When neutral H_i in O4VZr [P2/c] (24-atom simulation cell) is calculated with PBE0, the calculated gap between filled and empty levels is 2.523 eV, the net spin moment of the cell is 5 μB and the largest spin moment on one atom is 1.553 μB.
When As2In8P5Sb [Amm2] is calculated with GGA-PBEsol, the shear modulus (Hill average) is 27.94 GPa, the Young's modulus (Hill average) is 72.45 GPa, the Poisson's ratio (Hill average) is 0.296 and the Vickers hardness (empirical estimate) is 4.220 GPa.
When neutral Va_V (next to 1 S and 5 Se) in S2Se2VW [P1] (pure-element reservoirs, 24-atom supercell) is calculated with r2SCAN-L (remark: doubtful: it includes the strain energy of another functional's geometry), the formation energy is 4.12 eV.
When Fe5PdPt4 [P4/mmm] is calculated with GGA-PBEsol, the bulk modulus is 226 GPa.
We ran GGA-PBEsol on the (11-20) surface plane of Cl6InMgV [P312] (6.3 Å thick film) and found that its ionization potential is 5.53 eV.
We ran mBEEF on neutral Va_As (next to 4 Al) in Al3As2GaN2 [P3m1] (pure-element reservoirs, 32-atom supercell) (remark: doubtful: it includes the strain energy of another functional's geometry) and found that its formation energy is 2.04 eV.
We ran mBEEF on neutral Sb_In (site 3 of 5) in GaIn5P4Sb2 [P3m1] (pure-element reservoirs, 36-atom supercell) (remark: doubtful: it includes the strain energy of another functional's geometry) and found that its formation energy is 1.62 eV.
When Ru_Ag in AgTi2 [I4/mmm] (1 in every 9 substituted) is calculated with r2SCAN meta-GGA, the density of states within about 0.4 eV of the Fermi level is 0.611 states/eV per atom.
We ran SCAN on Ag substituting for Zn in Zn2WO4 [C2/c] (1 in 8) (remark: doubtful: it includes the strain energy of another functional's geometry) and found that its substitution energy is 1.14 eV.
We ran HSE06 hybrid DFT on the (001) surface plane of SnTe4Y2 [C2/m] (20.3 Å thick film) and found that its electron affinity is 4.40 eV.
When the (11-20) surface plane of BaO6PtRu [P312] (5.3 Å thick film) is calculated with HSE06 hybrid DFT, the electron affinity is 5.14 eV.
We ran HSE06 hybrid DFT on a (010) film of IrAsTe (about 12 Å thick, with S for the outermost Te) and found that its ionization potential is 5.94 eV.
We ran GGA-PBEsol on neutral Va_Sb in InPd7Sb2 [I4/mmm] (30-atom simulation cell) and found that its density of states within about 0.4 eV of the Fermi level is 0.419 states/eV per atom.
When Tl3InTe2 [Cm] is calculated with PET-OMAD-S (machine-learned potential), the shear modulus (Hill average) is 9.07 GPa, the Young's modulus (Hill average) is 23.90 GPa, the highest zone-centre vibration of the computed cell is 116.1 cm⁻¹, the energy of mixing from In2Te and Tl2Te in the P63/mmc structure is 0.550 meV/atom, the Poisson's ratio (Hill average) is 0.318 and the longitudinal speed of sound in a polycrystal is 2.031 km/s.
We ran r2SCAN+SOC on NbPd12Sn3 [P4/mmm] and found that its density of states within about 0.4 eV of the Fermi level is 0.352 states/eV per atom.
When AuCuIn [I4/mmm] is calculated with GGA-PBEsol, the density of states within about 0.2 eV of the Fermi level is 0.315 states/eV per atom.
When the (100) surface plane of NbNiSi2Zr [C2/m] (8.7 Å thick film) is calculated with r2SCAN meta-GGA, the surface energy is 2.65 J/m².
We ran r2SCAN meta-GGA on the (100) surface plane of ordered Cd0.2Hg0.8Te [Imm2] (4.6 Å thick film) and found that its mean distance to the nearest neighbour is 2.761 Å, its distance between the film's outermost nuclei is 2.837 Å and its shortest distance between two atoms is 2.760 Å.
When the (11-20) surface plane of GaNZr2 [R3m] (4.8 Å thick film) is calculated with HISS, the work function is 3.40 eV.
We ran rMGGAC on neutral Ba_i in Ba2Ga3Si [P-6m2] (24-atom simulation cell) and found that its density of states within about 0.4 eV of the Fermi level is 0.409 states/eV per atom.
When the (100) surface plane of Mo5Ta3 [I4/mmm] (11.2 Å thick film) is calculated with r2SCAN meta-GGA, the mean distance to the nearest neighbour is 2.716 Å, the distance between the film's outermost nuclei is 8.974 Å and the shortest distance between two atoms is 2.630 Å.
We ran HSE06 hybrid DFT on the (010) surface plane of O6SnSr2Zr [P2_1/c] (5.8 Å thick film) and found that its electron affinity is 1.72 eV.
When neutral Sn_i in CuRh2Sn2 [Pmma] (pure-element reservoirs, 30-atom supercell) is calculated with PET-OMAD-S (machine-learned potential), the formation energy is 0.46 eV.
When the (010) surface plane of AuCoHf2 [P2_1/m] (4.2 Å thick film) is calculated with rMS-RPBEl, the density of states within about 0.2 eV of the Fermi level is 0.900 states/eV per atom.
We ran DFT-LDA on an isolated sheet of Bi2F12Mg [P-1] (1L nanosheet) and found that its calculated smallest direct gap is 2.688 eV.
When Si2As2O [Cmc21] is calculated with TM, the onset of strong absorption (10 per μm) is 2.510 eV, the reflectance at 589 nm is 30.90 %, the refractive index at 589 nm is 3.493, the extinction coefficient at 589 nm is 0.184, the refractive index at 193 nm is 1.549 and the extinction coefficient at 193 nm is 2.252.
When the (100) surface plane of BaGe3Zn [I4mm] (4.7 Å thick film) is calculated with EV93, the calculated band gap is 0.00 eV.
We ran r2SCAN meta-GGA on Ba2Nb13O18Zn [Fmm2] and found that its density of states within about 0.4 eV of the Fermi level is 0.274 states/eV per atom.
When a neutral Co-on-Ni antisite (site 1 of 3) in Co3Ni5 [P2/m] (32-atom cell) is calculated with r2SCAN meta-GGA, the density of states within about 0.4 eV of the Fermi level is 0.928 states/eV per atom, the spin polarisation near the Fermi level is -71.10 %, the net spin moment of the cell is 37.67 μB and the largest spin moment on one atom is 2.006 μB.
When Al substituting for Ga (site 2 of 2) in MnGa2O4 [I-4] (1 in 10) is calculated with HSE06 hybrid DFT (remark: doubtful: it includes the strain energy of another functional's geometry), the substitution energy is -2.95 eV.
We ran PET-OMAD-S (machine-learned potential) on the (11-20) surface plane of Ge4SSe4Sn [R3m] (3.9 Å thick film) and found that its surface energy is 0.26 J/m².
When AsAu4K2PSe8 [P222] is calculated with TASK, the hole mass (harmonic mean over directions) is 0.707 m_e.